Simulation summary

1. Be4CdTe5 in #119: r2SCAN meta-GGA density 5.25 g/cm³, energy above competing phases 37 meV/atom, cohesive energy 3.21 eV/atom